DFT results

r²SCAN run on Ba2Fe2Rh2BiAs3 (C2) finished: formation energy from the elements = -0.52 eV/atom
MS-B86bl run on YHfZn2 (P4/mmm) finished: formation energy from the elements = -0.27 eV/atom